We ran GGA-PBEsol on a slab model of the (110) surface of BeFeNiSi (thickness ~8 Å, Mg replacing the outermost Be atoms) and found that its electron work function is 3.71 eV.

We ran GGA-PBEsol on the (010) surface of Si3CSn2 [Imm2] (17.7 Å film) and found that its electron work function is 4.43 eV.

We ran GGA-PBEsol on a (110) slab of RuNi [P4/mmm, no. 123] (5.4 Å thick) and found that its electron work function is 4.93 eV.

When a nanosheet of GeBi$_{2}$Te$_{4}$ (biaxially strained in-plane by +3%) is calculated with LDA (remark: doubtful), the electron work function is 4.99 eV.

We ran r²SCAN on the (110) surface of Nb2WCrN2 [P4mm] (6.5 Å film) (remark: doubtful) and found that its electron work function is 3.77 eV.

When the (100) surface of TiCoNiSi6 [I4mm] (5.5 Å film) is calculated with r2SCAN+rVV10, the electron work function is 4.75 eV.

When a (001) slab of RuPdSi$_{2}$ [P2$_{1}$, no. 4] (14.2 Å thick) is calculated with GGA-PBEsol, the electron work function is 4.75 eV.

When a (10$\bar{1}$1) slab of hcp Rh (8.2 Å thick) is calculated with RPBE, the electron work function is 5.00 eV. In the lab, Rh (fcc, Fm-3m) shows a work function of 4.98 eV (298 K).

When a (11$\bar{2}$0) slab of LiFeN [P6$_{3}$mc, no. 186] (4.4 Å thick) is calculated with GGA-PBEsol (remark: doubtful), the electron work function is 3.67 eV.

When a (110) slab of NiCuAl [I4mm, no. 107] (12.3 Å thick) is calculated with r²SCAN, the electron work function is 4.84 eV.

We ran GGA-PBEsol on a (100) slab of ordered PdGe$_{0.5}$Si$_{0.5}$ [Pmn2$_{1}$, no. 31] (7.0 Å thick) and found that its electron work function is 4.56 eV.

When Ge incorporated on the As sublattice (site 2 of 3) in a sheet of ordered SiAs$_{0.5}$P$_{0.5}$ (Ge doping level: 16.7%) is calculated with revPBE, the electron work function is 5.51 eV.

We ran GGA-PBEsol on a neutral vacancy on the Se sublattice in a sheet of Sc$_{2}$SeTe$_{2}$ (35-atom supercell) (remark: doubtful) and found that its electron work function is 4.63 eV.

We ran LDA on a (11$\bar{2}$0) slab of ordered FeSe$_{0.5}$Te$_{0.5}$ [P$\bar{6}$m2, no. 187] (4.0 Å thick) and found that its electron work function is 5.12 eV.

We ran r2SCAN+rVV10 on a (010) slab of PtNiSi$_{2}$ [Pmc2$_{1}$, no. 26] (11.6 Å thick) and found that its electron work function is 4.77 eV.

When a (100) slab of AgCuPdSn [Pmn2$_{1}$, no. 31] (4.5 Å thick) is calculated with GGA-PBE, the electron work function is 4.35 eV.